Q: What does PBEsol give for KAgH3 (I4/mmm) (remark: without LO-TO splitting)?
A: The highest phonon wavenumber at q = 0 (without LO–TO splitting) is 1345 cm-1.

Task: estimate the r2SCAN result for HgS₇Zn₆ (No. 160).
Answer: harmonic mean of the directional hole effective masses 0.600 m_e

Q: What does r2SCAN give for Na2CdGeSe3Te (Cm)?
A: The volumetric mass density is 4.364 g/cm³, the mean distance to the closest neighbouring atom is 2.568 Å, the cell length a is 8.232 Å, the unit-cell edge length b is 8.263 Å, the c is 7.121 Å and the interaxial angle β in the conventional cell is 110.6 degrees.

Task: estimate the AK13 result for FeO₃Tl (No. 148) (+2.25% shear deformation between [11̄00] and [112̄0]).
Answer: largest atomic spin magnetic moment 2.419 Bohr magnetons

Task: estimate the WC result for HgSeSi (No. 156) (at p = 1 GPa).
Answer: average volume per atom 20.9 Å³ per atom

Q: What does WC give for AlHS (No. 187)?
A: The average volume per atom is 11.0 Å³ per atom.

Q: What does r2SCAN give for CoTa₅ (No. 123)?
A: The single-crystal elastic constant C33 is 275.4 GPa, the single-crystal elastic constant C44 is 59.17 GPa, the Hill-averaged Poisson ratio is 0.388, the longitudinal wave velocity of the polycrystalline aggregate is 4.195 km/s, the polycrystalline shear wave velocity is 1.794 km/s and the elastic Debye temperature θ_D is 236.1 K.

Task: estimate the LDA result for AsBaCdF (No. 129) (uniaxial strain ∥ [001]: +0.75%).
Answer: electron effective mass 0.23 m_e